ThPt12 (I4/mmm), (101) surface
functional: r2SCAN
specific surface energy: 1.43 J/m²

Pd3Al4Ge (R3m), (10-17) surface
functional: r2SCAN
specific surface energy: 1.24 J/m²

Ag15CuCd8Ge8Se32 (P1, No. 1)
functional: HSEsol
average volume per atom: 25.5 A^3/atom

GeNb2Te4 (P2/m, No. 10)
functional: HSE06
theoretical band gap: 0.00 eV

SnGeO2F4(001) surface (P-1, No. 2)
functional: band alignment in G0W0 (on r2SCAN's bands)
ionization energy (G0W0): 12.45 eV
EA (G0W0, most stable surface): 6.46 eV

CsIr2Ge2 (I4/mmm), (001) surface, slab: large
functional: the study of adsorption in BEEF-vdW (on RPBE's structures)
BEEF-vdW error estimate for E_ads(H): 0.07 eV
BEEF-vdW ensemble standard deviation of the CO adsorption energy: 0.24 eV
standard deviation of E_ads(H) − E_ads(CO) over the BEEF-vdW ensemble: 0.19 eV

Ga2Ge2S5 (Pna21, No. 33)
functional: r2SCAN
average volume per atom: 22.9 A^3/atom

InAl3P4 (I-42m), (103) surface
functional: r2SCAN
specific surface energy: 1.15 J/m²